Computed values

Crystal & Space group & System & Method & Remark & Result \\
\hline
(10$\bar{1}$0)-oriented YLiSi surface & P$\bar{6}$2m, No. 189 & 12.0-Å-thick slab & DFT (PBEsol) & doubtful & N(E) within ~0.2 eV of E$_{F}$ 0.103 states/eV per atom \\
KGaF$_{4}$ (potassium tetrafluorogallate) & I$\bar{4}$m2, No. 119 & (100) face, 7.4-Å-thick slab & DFT (PBEsol) & - & conduction band minimum below the vacuum level 3.59 eV \\
PbCdTe$_{2}$ & R$\bar{3}$m, No. 166 & neutral Pb-on-Te antisite (PbTe), 28 atoms per supercell & DFT (LDA) & - & N(E) within ~0.4 eV of E$_{F}$ 0.256 states/eV per atom \\
Ru2Pt & Immm & (001) surface, 16.5 Å film & r2SCAN+D3(BJ)-ATM & - & N(E) within ~0.2 eV of E$_{F}$ 1.282 states/eV per atom \\
TiSn$_{2}$SSe$_{5}$ & P3m1, No. 156 & substitutional Cl impurity at the Se site (ClSe) (site 5 of 5), site fraction 1/20 & DFT (LDA) & - & substitution energy E$_{sub}$ -0.97 eV \\
EuCd$_{2}$As$_{2}$ & P$\bar{3}$m1, No. 164 & - & DFT (r2SCAN) & doubtful: it includes the strain energy of another functional's geometry & ΔE$_{f}$ -0.79 eV/atom \\
TaWMoP3 & P3m1 & neutral W vacancy, 24-atom cell, from the pure elements & SCAN & doubtful: it includes the strain energy of another functional's geometry & formation enthalpy 1.82 eV \\
Zn$_{3}$SSe$_{2}$ & P3m1, No. 156 & neutral S-site vacancy (VS), 24 atoms per supercell & DFT (PBE) & - & mean outward displacement of first-shell atoms from the defect site -0.158 Å; largest displacement magnitude among host-lattice atoms 0.711 Å \\
Ga$_{2}$TeS & - & 2D sheet & hybrid DFT (HSE06) & - & VBM depth below vacuum 6.00 eV \\
Sc3AlN4 & Pm-3m & - & DFT (r2SCAN) & - & formation energy referenced to the Fm$\bar{3}$m phases of ScN and AlN 145.9 meV atom⁻¹ \\
(010)-oriented FeB-type titanium monosilicide surface & Pnma, No. 62 & 5.5-Å-thick slab & PW91 & doubtful: it includes the strain energy of another functional's geometry & specific surface energy 1.93 J/m2 \\
PdPtTe4O10 & P-1 & sheet, 2 layers & rVV10 & - & m$_{e}$* 1.01 m0 \\
ZrTiGeSi3 & C2 & (100) surface, 8.7 Å film & DFT (PBE) & - & average nearest-neighbor distance 2.544 Å; geometric slab thickness excluding atomic radii 6.890 Å; shortest interatomic distance 2.415 Å \\
ZrGe (zirconium monogermanide) & P6$_{3}$/mmc, No. 194 & - & DFT (PBE) & - & cell volume per atom 21.5 Å3/atom \\
PtPdNi2 & Pmmm & (110) surface, 8.7 Å film & DFT (PBE) & - & net magnetization 0.56 Bohr magnetons per atom \\
AuCoAs$_{2}$ & P$\bar{3}$m1, No. 164 & - & DFT (PBE) & - & cell volume per atom 17.1 Å3/atom \\